DFT results

We ran r²SCAN+rVV10 on the etch step *RuCl2 + *Cl → RuCl3(g) (the Ru is an adatom, and takes Cl from the terrace) on Ru(0001) with its terrace covered by 1.0 Cl per nm² (surface unit cell of 1.01 nm²) (remark: the saddle covers only part of the step; the saddle may be that of another motion) and found that its Ru-Cl separation at the saddle point (bond formed in the reaction) is 3.35 Å, its Ru–Cl separation at the saddle point (shortest of 3 bonds broken in the reaction) is 2.45 Å, its Ru–Cl separation at the saddle point (longest of 3 bonds broken in the reaction) is 3.55 Å and its lower limit of the imaginary vibrational frequency at the transition state is 38 cm-1.